Simulation summary

A $\mathrm{W_{Sc}}$ center (next to 3 C) in trigonal GaSc$_{3}$CN [P-3m1] (1 in 18) was studied in DFT-PBEsol, where its substitutional energy equals -1.76 eV.
Ta5WSn2 [P-4m2] was studied in r²SCAN-L, where its calculated electronic band gap equals 0.00 eV.